Calculated properties

TASK on r2SCAN geometries run on F-43m 3C-SiC with Sb impurities filling 3.7% of the Si sites (N_Sb = 1.8×10²¹ cm⁻³), periodic charge-neutral doping, pristine r2SCAN lattice constants, SOC not included (remark: not checked against measurements) finished: shift of the valence band edge on doping (aligned at the host's cores) = -0.071 eV, spectral weight kept by the valence band edge = 99 %, share of the valence band edge on Sb = 1.8 %, shift of the conduction band edge on doping (aligned at the host's cores) = -0.140 eV, spectral weight kept by the conduction band edge = 99 %, share of the conduction band edge on Sb = 9.3 %
TASK on r2SCAN geometries run on crystalline germanium (Fd-3m) with 6.8×10²⁰ cm⁻³ of indium impurities occupying 1.56% of the lattice sites, periodic dopants in the neutral charge state, undoped r2SCAN lattice vectors, spin-orbit effects omitted, bottom of the conduction band taken at L (remark: not checked against measurements) finished: shift of the valence band edge on doping (aligned at the host's cores) = 0.139 eV, spectral weight kept by the valence band edge = 94 %, share of the valence band edge on In = 3.5 %, shift of the conduction band edge on doping (aligned at the host's cores) = 0.063 eV, spectral weight kept by the conduction band edge = 96 %, share of the conduction band edge on In = 0.5 %
DFT-r2SCAN run on 4H-SiC:Al (P63mc, 1.56% of C sites, [Al] = 7.6×10²⁰ cm⁻³), ordered neutral h-site dopants, 4 Si neighbors, undoped-host lattice (r2SCAN), site sym. 3m, w/o SOC (remark: not checked against measurements; another form is close in energy, and other methods may prefer it) finished: shift of the valence band edge on doping (aligned at the host's cores) = -0.119 eV, spectral weight kept by the valence band edge = 82 %, share of the valence band edge on Al = 0.6 %, spin splitting of the valence band edge (minority minus majority) = 0.015 eV, shift of the conduction band edge on doping (aligned at the host's cores) = -0.006 eV, spectral weight kept by the conduction band edge = 96 %
DFT-r2SCAN run on 3C-SiC (F-43m) with Bi on 3.7% of the Si sites (1.8×10²¹ cm⁻³), periodic array of neutral dopants, at the undoped r2SCAN lattice, no spin-orbit coupling (remark: not checked against measurements) finished: shift of the valence band edge on doping (aligned at the host's cores) = -0.057 eV, spectral weight kept by the valence band edge = 95 %, share of the valence band edge on Bi = 2.6 %, shift of the conduction band edge on doping (aligned at the host's cores) = -0.056 eV, spectral weight kept by the conduction band edge = 97 %, share of the conduction band edge on Bi = 6.1 %
TASK on r2SCAN geometries run on Si3Ge (P-4m2) doped with tin to 3.8×10²⁰ cm⁻³ (3.12% of the germanium sites), non-SOC calculation, ordered alloy host at its undoped r2SCAN lattice constants, periodic neutral impurity array (remark: not checked against measurements) finished: shift of the valence band edge on doping (aligned at the host's cores) = 0.017 eV, spectral weight kept by the valence band edge = 99 %, share of the valence band edge on Sn = 2.1 %, shift of the conduction band edge on doping (aligned at the host's cores) = -0.006 eV, spectral weight kept by the conduction band edge = 100 %, share of the conduction band edge on Sn = 1.4 %
DFT-r2SCAN run on 3C-SiC (F-43m) with Ge on 0.926% of the Si sites (4.5×10²⁰ cm⁻³), periodic array of neutral dopants, at the undoped r2SCAN lattice, no spin-orbit coupling (remark: not checked against measurements) finished: shift of the valence band edge on doping (aligned at the host's cores) = 0.003 eV, spectral weight kept by the valence band edge = 100 %, share of the valence band edge on Ge = 0.4 %, shift of the conduction band edge on doping (aligned at the host's cores) = 0.006 eV, spectral weight kept by the conduction band edge = 100 %, share of the conduction band edge on Ge = 0.7 %
DFT-r2SCAN run on Al-substituted 4H-SiC (P63mc, 2.08% of Si atoms replaced, dopant density 1.0×10²¹ cm⁻³), ordered neutral h-site dopants, 4 C neighbors, undoped-host lattice (r2SCAN), site sym. 3m, w/o SOC (remark: not checked against measurements; another form is close in energy, and other methods may prefer it) finished: shift of the valence band edge on doping (aligned at the host's cores) = 0.064 eV, spectral weight kept by the valence band edge = 95 %, share of the valence band edge on Al = 1.3 %, shift of the conduction band edge on doping (aligned at the host's cores) = 0.059 eV, spectral weight kept by the conduction band edge = 100 %, share of the conduction band edge on Al = 0.6 %
LAK on r2SCAN+rVV10 geometries run on 2H-MoSe2:Re (P63/mmc, 12.5% Mo-site substitution, [Re] = 2.0×10²¹ cm⁻³), periodically doped bulk layered solid, neutral dopants, cell held at the pristine r2SCAN+rVV10 size and shape, no spin-orbit interaction (remark: not checked against measurements) finished: shift of the valence band edge on doping (aligned at the host's cores) = -0.095 eV, spectral weight kept by the valence band edge = 95 %, share of the valence band edge on Re = 5.7 %, spin splitting of the valence band edge (minority minus majority) = 0.133 eV, shift of the conduction band edge on doping (aligned at the host's cores) = -0.101 eV, spectral weight kept by the conduction band edge = 88 %
DFT-r2SCAN run on C-doped InP (F-43m, 6.25% of P sites substituted, 1.2×10²¹ cm⁻³), neutral dopant repeated periodically, cell clamped at the dopant-free r2SCAN+rVV10 lattice, SO coupling ignored (remark: not checked against measurements) finished: shift of the valence band edge on doping (aligned at the host's cores) = 0.079 eV, spectral weight kept by the valence band edge = 98 %, share of the valence band edge on C = 5.2 %, shift of the conduction band edge on doping (aligned at the host's cores) = -0.118 eV, spectral weight kept by the conduction band edge = 96 %, share of the conduction band edge on C = 4.1 %
TASK on r2SCAN geometries run on heavily doped SiGe (F-43m) with 0.926% substitution of Ge by B ([B] = 2.2×10²⁰ cm⁻³), non-SOC calculation, ordered alloy host at its undoped r2SCAN lattice constants, periodic neutral impurity array (remark: not checked against measurements) finished: shift of the valence band edge on doping (aligned at the host's cores) = 0.024 eV, spectral weight kept by the valence band edge = 100 %, share of the valence band edge on B = 0.6 %, shift of the conduction band edge on doping (aligned at the host's cores) = 0.014 eV, spectral weight kept by the conduction band edge = 99 %, share of the conduction band edge on B = 0.1 %
DFT-r2SCAN run on Si3Ge (P-4m2) doped with arsenic to 1.9×10²⁰ cm⁻³ (1.56% of the germanium sites), non-SOC calculation, ordered alloy host at its undoped r2SCAN lattice constants, periodic neutral impurity array (remark: not checked against measurements) finished: shift of the valence band edge on doping (aligned at the host's cores) = -0.011 eV, spectral weight kept by the valence band edge = 99 %, share of the valence band edge on As = 0.3 %, shift of the conduction band edge on doping (aligned at the host's cores) = -0.042 eV, spectral weight kept by the conduction band edge = 97 %, share of the conduction band edge on As = 2.1 %
LAK on r2SCAN geometries run on 4H-SiC:P (P63mc, 0.781% of Si sites, [P] = 3.8×10²⁰ cm⁻³), neutral dopants periodically arranged on quasi-cubic sites (4 C neighbors, symmetry 3m), undoped lattice constants from r2SCAN, SOC omitted (remark: not checked against measurements; another form is close in energy, and other methods may prefer it) finished: shift of the valence band edge on doping (aligned at the host's cores) = -0.012 eV, spectral weight kept by the valence band edge = 99 %, share of the valence band edge on P = 0.1 %, shift of the conduction band edge on doping (aligned at the host's cores) = -0.038 eV, spectral weight kept by the conduction band edge = 94 %, share of the conduction band edge on P = 2.0 %
HSE06 on r2SCAN geometries run on Lu-doped InGaZnO4 (R3m, 11.1% of In sites substituted, 1.4×10²¹ cm⁻³), Ga and Zn ordered into separate layers, periodic impurities in the neutral charge state, lattice vectors from r2SCAN before doping, SOC off (remark: not checked against measurements) finished: shift of the valence band edge on doping (aligned at the host's cores) = -0.007 eV, spectral weight kept by the valence band edge = 99 %, share of the valence band edge on Lu = 0.1 %, shift of the conduction band edge on doping (aligned at the host's cores) = 0.122 eV, spectral weight kept by the conduction band edge = 98 %, share of the conduction band edge on Lu = 1.3 %
DFT-r2SCAN run on Si3Ge (space group P-4m2) with 4.17% of the Si atoms replaced by N (1.5×10²¹ cm⁻³), ordered alloy, periodic array of neutral dopants, site beside 4 Si, at the undoped r2SCAN lattice, site symmetry m, no spin-orbit coupling (remark: not checked against measurements; another form is close in energy, and other methods may prefer it) finished: shift of the valence band edge on doping (aligned at the host's cores) = -0.076 eV, spectral weight kept by the valence band edge = 78 %, share of the valence band edge on N = 3.4 %, spin splitting of the valence band edge (minority minus majority) = -0.040 eV, shift of the conduction band edge on doping (aligned at the host's cores) = 0.017 eV, spectral weight kept by the conduction band edge = 93 %
DFT-r2SCAN run on Mg-doped InGaZnO4 (R3m, 25% of Zn sites substituted, 3.1×10²¹ cm⁻³), Ga and Zn ordered into separate layers, periodic impurities in the neutral charge state, lattice vectors from r2SCAN before doping, SOC off (remark: not checked against measurements) finished: shift of the valence band edge on doping (aligned at the host's cores) = -0.176 eV, spectral weight kept by the valence band edge = 83 %, share of the valence band edge on Mg = 0.4 %, shift of the conduction band edge on doping (aligned at the host's cores) = 0.085 eV, spectral weight kept by the conduction band edge = 99 %, share of the conduction band edge on Mg = 0.9 %
TASK on r2SCAN geometries run on heavily doped SiGe (F-43m) with 0.926% substitution of Si by Al ([Al] = 2.2×10²⁰ cm⁻³), non-SOC calculation, ordered alloy host at its undoped r2SCAN lattice constants, periodic neutral impurity array (remark: not checked against measurements) finished: shift of the valence band edge on doping (aligned at the host's cores) = 0.039 eV, spectral weight kept by the valence band edge = 98 %, share of the valence band edge on Al = 0.7 %, shift of the conduction band edge on doping (aligned at the host's cores) = 0.017 eV, spectral weight kept by the conduction band edge = 99 %, share of the conduction band edge on Al = 0.2 %
HSE06 on r2SCAN geometries run on Cd-doped InAs (F-43m, 6.25% of In sites substituted, 1.1×10²¹ cm⁻³), neutral dopant repeated periodically, cell clamped at the dopant-free r2SCAN+rVV10 lattice, SO coupling ignored (remark: not checked against measurements) finished: shift of the valence band edge on doping (aligned at the host's cores) = 0.122 eV, spectral weight kept by the valence band edge = 98 %, share of the valence band edge on Cd = 2.8 %, shift of the conduction band edge on doping (aligned at the host's cores) = 0.118 eV, spectral weight kept by the conduction band edge = 99 %, share of the conduction band edge on Cd = 2.5 %
LAK on r2SCAN geometries run on R3m InGaZnO4 with Y substituted for 6.25% of the Ga atoms (7.7×10²⁰ cm⁻³), Ga and Zn ordered into separate layers, periodic impurities in the neutral charge state, lattice vectors from r2SCAN before doping, SOC off (remark: not checked against measurements) finished: shift of the valence band edge on doping (aligned at the host's cores) = 0.010 eV, spectral weight kept by the valence band edge = 98 %, share of the valence band edge on Y = 0.1 %, shift of the conduction band edge on doping (aligned at the host's cores) = 0.080 eV, spectral weight kept by the conduction band edge = 96 %, share of the conduction band edge on Y = 0.8 %
DFT-r2SCAN run on heavily lutetium-doped ZnO (P63mc, 2.78% of the zinc replaced, 1.2×10²¹ dopant atoms/cm³), periodic charge-neutral doping, pristine r2SCAN lattice constants, SOC not included (remark: not checked against measurements) finished: shift of the valence band edge on doping (aligned at the host's cores) = -0.024 eV, spectral weight kept by the valence band edge = 90 %, share of the valence band edge on Lu = 0.1 %, shift of the conduction band edge on doping (aligned at the host's cores) = -0.003 eV, spectral weight kept by the conduction band edge = 99 %, share of the conduction band edge on Lu = 2.0 %
r2SCAN on r2SCAN+rVV10 geometries run on 2H-WS2 (space group P63/mmc) with Br replacing 2.08% of the S atoms (7.7×10²⁰ cm⁻³), periodically doped bulk layered solid, neutral dopants, cell held at the pristine r2SCAN+rVV10 size and shape, no spin-orbit interaction (remark: not checked against measurements; its carriers are neither clearly free nor bound) finished: shift of the valence band edge on doping (aligned at the host's cores) = -0.028 eV, spectral weight kept by the valence band edge = 99 %, share of the valence band edge on Br = 0.2 %, shift of the conduction band edge on doping (aligned at the host's cores) = -0.095 eV, spectral weight kept by the conduction band edge = 91 %, share of the conduction band edge on Br = 2.0 %
LAK on r2SCAN geometries run on heavily bromine-doped ZnO (P63mc, 2.78% of the oxygen replaced, 1.2×10²¹ dopant atoms/cm³), periodic charge-neutral doping, pristine r2SCAN lattice constants, SOC not included (remark: not checked against measurements) finished: shift of the valence band edge on doping (aligned at the host's cores) = 0.001 eV, spectral weight kept by the valence band edge = 91 %, share of the valence band edge on Br = 0.4 %, shift of the conduction band edge on doping (aligned at the host's cores) = 0.027 eV, spectral weight kept by the conduction band edge = 97 %, share of the conduction band edge on Br = 0.9 %
DFT-r2SCAN run on B-doped SiGe (F-43m, 6.25% of Si sites substituted, 1.5×10²¹ cm⁻³), non-SOC calculation, ordered alloy host at its undoped r2SCAN lattice constants, periodic neutral impurity array (remark: not checked against measurements) finished: shift of the valence band edge on doping (aligned at the host's cores) = 0.131 eV, spectral weight kept by the valence band edge = 99 %, share of the valence band edge on B = 3.4 %, shift of the conduction band edge on doping (aligned at the host's cores) = 0.111 eV, spectral weight kept by the conduction band edge = 99 %, share of the conduction band edge on B = 1.5 %
LAK on r2SCAN geometries run on F-43m 3C-SiC with P impurities filling 3.7% of the C sites (N_P = 1.8×10²¹ cm⁻³), periodic charge-neutral doping, pristine r2SCAN lattice constants, SOC not included (remark: not checked against measurements) finished: shift of the valence band edge on doping (aligned at the host's cores) = 0.005 eV, spectral weight kept by the valence band edge = 96 %, share of the valence band edge on P = 6.5 %, shift of the conduction band edge on doping (aligned at the host's cores) = -0.194 eV, spectral weight kept by the conduction band edge = 98 %, share of the conduction band edge on P = 3.8 %
DFT-r2SCAN run on Ge (Fd-3m) with Al on 3.12% of the Ge sites (1.4×10²¹ cm⁻³), periodic array of neutral dopants, at the undoped r2SCAN lattice, no spin-orbit coupling, conduction band edge taken at L (remark: not checked against measurements) finished: shift of the valence band edge on doping (aligned at the host's cores) = 0.125 eV, spectral weight kept by the valence band edge = 97 %, share of the valence band edge on Al = 2.3 %, shift of the conduction band edge on doping (aligned at the host's cores) = 0.131 eV, spectral weight kept by the conduction band edge = 94 %, share of the conduction band edge on Al = 1.2 %